First-principles data

Task: estimate the B3LYP-D4/C-PCM with 12 explicit outer waters result for [Ce(C3H5O3)(H2O)7]2+ in water (tricapped trigonal prismatic, doublet, ligand bound by 1 alcohol OH and 1 carboxyl O, protonated at coordinated alcohol O; ligand, in any protonation state: L-lactate).
Answer: average Ce–O(carboxyl) bond length 2.474 Å, mean bond length from Ce to the ligand's alcohol OH 2.541 Å, d_avg(Ce–OH₂) 2.634 Å, number of solute–H···OH₂ hydrogen bonds to the outer waters 13 and number of H-bonds accepted from outer-shell waters 5

Q: What does PBEsol ΔSCF on r2SCAN+rVV10 geometries give for a Cl atom (bonded to Si of the surface) of the adsorbed product of the step SiCl3* → SiCl2* + Cl* (earlier: Si2Cl6 dissociates at its bond to SiCl3; SiCl3 = trichlorosilyl) on bare Si(100), with buckled dimers (p(2×2)) (coverage 0.85 per nm²) (remark: not checked against measurements; the product may have lower forms)?
A: The Cl 2p3/2 binding energy shift relative to Cl bonded to Si in gas-phase Si2Cl6 is -2.51 eV.

Task: estimate the r2SCAN result for N interstitial migration in Os (#194) (remark: this method missed its lab check on diffusivities; reaching this path from the most stable site may cost more).
Answer: classical migration barrier in the [001] direction (no zero-point correction) 1.20 eV and migration energy E_m along [001] including zero-point energy 1.16 eV

Q: What does LAK with a full core hole on r2SCAN geometries give for a random O atom in amorphous In-Ga-Zn oxide (In:Ga:Zn = 3:1:1) (defect-free) (remark: such values missed their lab check; a learned potential made the glass)?
A: The site-averaged O K-edge XANES centroid for O coordinated by 3 In (9 sites, range 528–548 eV, broadening 1 eV, aligned to the experimental ZnO peak) is 538.25 eV, the E_centroid (O K-edge XAS, 528–548 eV, 1 eV broadening, calibrated to expt. ZnO peak, avg. of the 9 sites bonded to 3 In + 1 Ga) is 538.46 eV, the E_centroid (O K-edge XAS, 528–548 eV, 1 eV broadening, calibrated to expt. ZnO peak, avg. of the 5 sites bonded to 3 In + 1 Zn) is 538.21 eV and the site-averaged O K-edge XANES centroid for O coordinated by 4 In (6 sites, range 528–548 eV, broadening 1 eV, aligned to the experimental ZnO peak) is 538.21 eV.

Q: What does rev-vdW-DF2 give for CH2CH2OH(ads) on Ir(111) with an initial acetylacetonate coverage of 3.1 per nm² (1.61 nm² cell, acac: acetylacetonate) (remark: this method missed its lab check on clean surfaces; the layer rearranges into a lower form than its reference; the layer has a lower arrangement that the search missed; the search may have missed a lower arrangement of the layer)?
A: The energy of formation from CH4(g), H2O(g) and H2(g) is 1.94 eV.

Q: What does r2SCAN+rVV10 give for Hf(NEtMe)4 adsorbed on fluorinated rutile SnO2(110), with 4.7 terminal F and 4.7 bridging F per nm² (molecular adsorption, coverage 0.58 nm⁻²) (remark: a lower structure may have been missed; at best metastable, as a reacted form is lower in r2SCAN+rVV10)?
A: The shortest interfacial Hf-F bond, adsorbate Hf to substrate F is 2.15 Å, the largest-magnitude change in Hf-N bond length on adsorption (signed) is 0.235 Å, the largest-magnitude change in C-N bond length on adsorption (signed) is 0.022 Å and the largest-magnitude change in C-H bond length on adsorption (signed) is -0.015 Å.

Q: What does RPBE on r2SCAN geometries give for vacancy-assisted La migration in NbN (#187) (Nb-substitutional, in a pair with V_Nb, rich limits at Δμ_i = 0 or zero vacancy formation energy, whichever is reached first, without other compounds) (remark: the same calculation in r2SCAN missed its lab check; diffusion in real samples may be far faster)?
A: The activation energy for diffusion including vacancy formation in the niobium-rich limit is 4.89 eV and the activation energy for diffusion including vacancy formation in the nitrogen-rich limit is 2.98 eV.

Task: estimate the rev-vdW-DF2 result for the band of the Ga-O stretch of OH bonded to Ga and In (one mode per cell) at the reacting site after the step O-SiH2(NHtBu)* + H2O → O-SiH2(OH)* + tBuNH2 (earlier: SiH2(NHtBu)2 binds at O-H and loses NHtBu as tBuNH2) on amorphous InGaZnO4 surface with 6.9 OH groups per nm² (simulation cell of 1.2 nm²) (remark: such values missed their lab check in r2SCAN+rVV10; one small patch, and a learned potential made the glass; the product may have lower forms).
Answer: ω_harm 527 cm⁻¹

Task: estimate the rev-vdW-DF2 result for the reaction Al(CH3)3* → Al(CH3)2* + CH3* on Al-terminated γ-TiAl(110) precovered with 17.5 Al per nm² (1.37 nm² cell).
Answer: Al-C bond length in the transition state (breaking bond) 2.79 Å, absolute value of the transition-state imaginary frequency, frozen slab 34 cm⁻¹, net adsorbate charge at the transition state from Bader analysis -0.27 e and zero-point energy correction to the forward activation energy -0.02 eV

Q: What does HSE06 give for a W interstitial in m-HfO2 (μ_tot(q = +3) = 1 μB, μ_tot(q = +2) = 0 μB) (remark: such values missed their lab check)?
A: The emission bandwidth at 0 K for electron capture by a center of charge +3 is 0.46 eV.

Q: What does PBE0-D3(BJ) on r2SCAN+rVV10 geometries give for the reaction Si-Si + HBr → Si-Br + H-Si of one molecule with one Si-Si bond in amorphous SiO_x (x = 1.75) in a supercell of composition Si40O70 (average of 3 typical bonds) (remark: barely checked against measurements; the glass is a bond-switching model; probably about 0.2 eV too low, to judge by coupled cluster on molecules; many such bonds gave no path)?
A: The transition state energy E_TS (referenced to the free gas and pristine glass) is 2.13 eV and the E_act with respect to the molecule's most favorable state next to the bond is 1.59 eV.

Q: What does r2SCAN+rVV10 give for a short-circuited RuO2(100)/Hf0.5Zr0.5O2(001)/RuO2(100) capacitor with a polar Pca2_1 film and O-terminated electrodes (8 cation planes thick, ordered alloy, rutile RuO2 strained to fit the film, abrupt single-domain model, polarization counted from cubic fluorite, with 1/2 O removed and 1/2 N added for each outermost cation at its top interface, polarized away from the top interface) (remark: not checked against measurements; an electrode reconstructed; sensitive to spin)?
A: The normal component of the electric field within the film (negative if directed against the polarisation) is -5.6 MV/cm.

Task: estimate the PBEsol result for a 4-atom Mg cluster supported on H-covered Ru(0001) (one full layer of H, all in fcc hollows) (minimum-energy configuration found, non-reacted with the surface) (remark: the same calculation in r2SCAN+rVV10 missed its lab check).
Answer: energy released per atom when isolated adatoms aggregate into the cluster (positive if exothermic) 0.16 eV, reaction energy for cluster(N) → cluster(N−1) + isolated adatom, all adsorbed 0.00 eV, energy per atom above the bulk-metal reference 0.02 eV, binding energy per atom relative to free atoms (positive = bound) 1.70 eV and energy required to break up into separate 2- and 2-atom clusters on the surface 0.38 eV

Q: What does ωB97M(2) with measured sublimation enthalpies give for the reaction MoO2I2(g) + 7/3 BH3(g) → Mo(s) + 1/3 BI3(g) + 2 BH2OH(g) + HI(g) (remark: the same calculation in ωB97M-V missed its lab check)?
A: The enthalpy change of the reaction at 298 K is -3.29 eV.

Q: What does r2SCAN+rVV10 give for the band of the antisymmetric N-H stretch of weakly hydrogen-bonded NH2 bonded to Si (one mode per cell) at the reacting site after the step Ru(chd)(CO)3 → Ru(chd)(CO)2* + CO (chd = 1,3-cyclohexadiene) on NH2/NH-terminated β-Si3N4(0001) (6.0 NH2 nm⁻², 6.0 NH nm⁻²) (simulation cell of 1.5 nm²) (remark: the product may have lower forms)?
A: The bond length averaged over the stretching bonds is 1.010 Å, the k_∥ (Cartesian, interatomic, along the bond) is 42.2 eV/Å² and the hydrogen-bond length from H to C or N is 2.31 Å.

Task: estimate the r2SCAN with HSE06 band edges result for Sb replacing La in cubic La2O3 (#206) (at the 8a Wyckoff position, CN = 6 (O), d_avg = 2.45 Å, growth conditions most favourable for incorporation, Δμ(Sb) = 0 eV, Δμ(La) = -4.89 eV, zero = pure element) (remark: not checked against measurements).
Answer: defect formation energy of the +2 charge state for E_F at the valence band edge -4.02 eV, defect formation energy of the +1 charge state for E_F at the valence band edge -0.58 eV, defect formation energy of the 0 charge state for E_F at the valence band edge 1.47 eV, defect formation energy of the -1 charge state for E_F at the valence band edge 5.66 eV, defect formation energy of the -2 charge state for E_F at the valence band edge 9.24 eV and ΔH_f (E_F = E_VBM + E_g/2) 0.90 eV

Task: estimate the HSE06 on r2SCAN geometries result for an O atom (bonded to 2 In, 1 Ga and 1 Zn at 1.84 to 2.19 Å) in amorphous oxide with a metal composition of In:Ga:Zn = 4:1:1 (melt-quench model no. 5, without defects) (remark: such values missed their lab check; a learned potential made the glass; the sign means little, as η is near 1).
Answer: ¹⁷O C_Q -2.57 MHz

Q: What does r2SCAN+rVV10 give for the band of the Si-O stretch of OH bonded to Si (mixed with the bend of OH bonded to Si; motion of the slab's own bonds; the higher in wavenumber of 2 such; 2 modes per cell) at the reacting site after the step O-SiMe3* + AlMe2(OiPr) → O-AlMe(OiPr)* + SiMe4 (earlier: SiMe3(NMe2) binds at O-H and loses NMe2 as HNMe2) on α-cristobalite SiO2(101) with 4.9 single silanols per nm² (1.6 nm² cell) (remark: such values missed their lab check in r2SCAN+rVV10; the product may have lower forms)?
A: The intensity-weighted average harmonic wavenumber is 990 cm⁻¹ and the ω_harm (D in place of H) is 874 cm⁻¹.

Q: What does HSE06 give for B_Si–H near the SiO2-on-Si(001) interface, model 2 (8.0 Å from interface 1 on the Si side) (remark: one site in one model; not checked against measurements)?
A: The detachment energy of hydrogen as a free atom, with the charge state staying at -1 is 0.92 eV, the E_b vs. free H atom (E_F = E_V of Si, positive if bound) is 2.28 eV, the binding energy referenced to a single H atom in vacuum (Fermi level midway between the Si VBM and CBM, positive for exothermic binding) is 1.72 eV and the H detachment energy to a free atom (electron chemical potential at the Si conduction band bottom, positive if bound) is 1.15 eV.

Task: estimate the HSE06 result for Be replacing Sc in cubic Sc2O3 (Wyckoff position 24d, 6 O neighbors, mean distance 2.12 Å, chemical potentials referenced to the elemental phases (Δμ_i = 0)) (remark: a hybrid suits this metal reservoir poorly; not checked against measurements).
Answer: ΔH_f (E_F = E_VBM + E_g/2) 5.07 eV, equilibrium charge state for a mid-gap Fermi level -1 e, defect formation energy of the +3 charge state for E_F at the valence band edge 3.21 eV, defect formation energy of the +1 charge state for E_F at the valence band edge 5.04 eV and defect formation energy of the -1 charge state for E_F at the valence band edge 7.93 eV

Q: What does LAK on r2SCAN geometries give for an O atom (bonded to 1 Ga and 3 Zn; 3.03 Å from the defect) at interstitial H (charge -1; as a hydroxyl; nearest metals Ga at 2.5 Å, Zn at 2.6 Å, Zn at 2.7 Å, Ga at 2.7 Å and Ga at 3.6 Å) in amorphous Ga-Zn oxide (Ga:Zn = 1:1) (remark: such values missed their lab check; a learned potential made the glass; metals trap two of the electrons; includes a lasting rearrangement of the glass)?
A: The ¹⁷O C_Q is 2.20 MHz.

Q: What does HSE06 ΔSCF on r2SCAN geometries give for a pair made of Ti replacing Hf and Al replacing Hf in HfZrO4 (#7) (polar orthorhombic phase, Hf and Zr in alternate (001) planes, charge -1, atom: O with 1 Al at 2.01 Å, 2 Zr at 2.14 to 2.30 Å and 1 Ti at 2.26 Å, 2.0 Å from the defect) (remark: such values missed their lab check)?
A: The O 1s binding energy shift with respect to the corresponding site in the pristine bulk is -0.61 eV and the O 1s core-level binding energy shift relative to the average over O sites in the perfect crystal is -0.38 eV.

Q: What does PBEsol on rescaled r2SCAN geometries give for the Mn_Cu-B_i pair in Cu (#225) (periodic simulation cell of 108 sites) (remark: not checked against measurements; the lone B has another site of nearly the same energy)?
A: The E_bind for the most energetically favourable geometry found (positive if bound) is 0.184 eV.

Task: estimate the CCSD(T) with measured sublimation enthalpies result for the reaction RhF6(g) + 3 chd(g) → Rh(s) + 3 C6H6(g) + 6 HF(g) (chd: 1,3-cyclohexadiene).
Answer: enthalpy change of the reaction at 298 K -11.39 eV

Q: What does HSE06 give for a Ga vacancy near the interface of SiO2 on the polar faces of Al0.25Ga0.75N (0.8 Å into the Al0.25Ga0.75N from interface 1, the metal face, (0001), of Al0.25Ga0.75N against SiO2, at a site bonded to 3 N + 1 O) (remark: one site in one model; a metastable level; includes a wider rearrangement of the stack; not converged with the cell's size; this method missed its lab check; includes rebonding)?
A: The Franck–Condon (vertical) charge transition level, -2 → -1, above the Al0.25Ga0.75N valence band edge is 1.29 eV, the lattice relaxation energy following the vertical -2 → -1 transition is 0.89 eV and the ΔQ = (Σ m_i ΔR_i²)^½ between charge states -1 and -2 is 30.5 amu^½ Å.

Q: What does r2SCAN give for a Ga atom (bonded to 4 O; 3.28 Å from the defect) at an O vacancy (charge 0; the missing O was bonded to 2 Ga and 1 Zn; nearest metals Ga at 1.6 Å, Ga at 1.7 Å, Zn at 2.6 Å, Ga at 3.0 Å and Ga at 3.3 Å) in amorphous Ga-Zn oxide (Ga:Zn = 5:1) (remark: such values missed their lab check; a learned potential made the glass)?
A: The gallium-71 quadrupolar coupling C_Q is 18.3 MHz and the asymmetry parameter of the nuclear quadrupole interaction is 0.31.

Q: What does r2SCAN molecular dynamics give for one impact of a neutral 25 eV Ar atom on pristine amorphous Al2O3 surface (perpendicular impact on a slab at 0 K, lateral offsets of 0.83 Å from O lying 1.5 Å below the uppermost host atom and 1.21 Å from Al lying 1.9 Å below it, depth negative above that atom) (remark: one trajectory, not a mean; a learned potential made the glass)?
A: The PE gain (t = 48.3 fs) is 11.35 eV, the PE gain (t = 86.6 fs) is 15.59 eV, the PE gain (t = 136.4 fs) is 11.78 eV, the PE gain (t = 154.8 fs) is 10.96 eV, the PE gain (t = 173.2 fs) is 10.58 eV and the PE gain (t = 206.9 fs) is 9.49 eV.

Q: What does r2SCAN give for an O atom (bonded to 2 Ga and 1 Zn; 3.40 Å from the defect) at an O vacancy (charge +2; the missing O was bonded to 2 In and 1 Ga; nearest metals Ga at 2.4 Å, In at 2.4 Å, In at 2.4 Å, Zn at 3.0 Å and In at 3.6 Å) in amorphous oxide with a metal composition of In:Ga:Zn = 1:2:1 (remark: such values missed their lab check; a learned potential made the glass)?
A: The ¹⁷O C_Q is 4.48 MHz and the asymmetry parameter of the nuclear quadrupole interaction is 0.69.

Q: What does DD-PBE0 give for interstitial hydrogen in amorphous indium tungsten zinc oxide (In:W:Zn = 3:1:2) (remark: a learned potential made the glass; not checked against measurements; single trapped electrons weren't searched, and may be lower in hybrids)?
A: The standard deviation of the ε(+1/-1) transition level across defect sites is 0.24 eV, the standard deviation of the (+1/-1) charge transition level over sites, after any downhill hop in each charge state is 0.25 eV and the standard deviation across defect sites of the +1/-1 thermodynamic transition level (non-hydride configurations excluded at charge -1) is 0.23 eV.

Q: What does HSE06 give for Fe on Ga's site next to Sc on Ga's site in wurtzite GaN (P63mc) (charge +1, spin 2, about C1 symmetry)?
A: The total net spin on iron atoms is 3.74 electrons, the total net spin on gallium atoms is 0.13 electrons, the total net spin on nitrogen atoms is 0.13 electrons and the total net spin on scandium atoms is 0.00 electrons.

Q: What does HSE06 give for B on C's site next to Ge on Si's site in 4H-SiC (P63mc) (4H polytype, charge 0, spin 1/2, on the hexagonal site of Si and the quasi-cubic site of C, about C1 symmetry, nucleus: C with 4 Si at 1.89 to 1.90 Å, 3.04 Å from the atom with the most spin)?
A: The carbon-13 contact hyperfine coupling is 18.6 MHz, the dipolar ¹³C hyperfine coupling constant T (A∥ = a_iso + 2T) is 11.7 MHz, the atomic spin population (Voronoi partitioning) is 0.106 electrons, the site-projected net spin of s character (PAW sphere) is 0.005 electrons and the PAW-sphere p spin population of the atom is 0.064 electrons.

Task: estimate the rev-vdW-DF2 result for Al(C2H5)F2 adsorbed on Al/Ru-terminated RuAl(110) (remark: this method missed its lab check on binding energies).
Answer: Gibbs free energy change on adsorption (harmonic) at 200 °C and 10 Pa -0.44 eV, Gibbs free energy change on adsorption (harmonic) at 300 °C and 10 Pa -0.15 eV and Gibbs free energy change on adsorption (harmonic) at 400 °C and 10 Pa 0.14 eV